DFT results

We ran LDA on the orthorhombic copper germanium selenide (010) surface [#44] (11.7-Å-thick slab) (remark: doubtful: it includes the strain energy of another functional's geometry) and found that its E_surf is 0.4 J m⁻².
When Pd9Al2Bi [P4/mmm] is calculated with r²SCAN+SOC, the density of states within about 0.4 eV of the Fermi energy is 0.548 states/eV per atom.
When the Hf2CoNi6 (001) surface [#12] (5.9-Å-thick slab) is calculated with r²SCAN, the magnetization M is 0.2 μ_B/atom.
We ran MACE-MPA-0 (machine-learned potential) on the ordered Ba0.5Sr0.5Cl2 (11-20) surface [#166] (7.5-Å-thick slab) and found that its E_surf is 0.3 J m⁻².
When the (101) surface of Pd5AgZn4 [P4/mmm] (11.4 Å film) is calculated with SG4 (remark: doubtful: it includes the strain energy of another functional's geometry), the E_surf is 1.8 J m⁻².
When a nanosheet of platinum ditelluride is calculated with HSE, the lattice constant a is 3.968 Å and the thickness t measured between outermost atomic centres is 2.764 Å.
We ran HSE on the ZrMoSi (001) surface [#62] (8.2-Å-thick slab) and found that its work function φ is 4.2 eV.
When Cl replacing Se (Cl_Se) (site 2 of 6) in HfZr3Se6Te2 [#156] (site fraction 1/24) is calculated with rVV10, the density of states within about 0.4 eV of the Fermi energy is 0.269 states/eV per atom.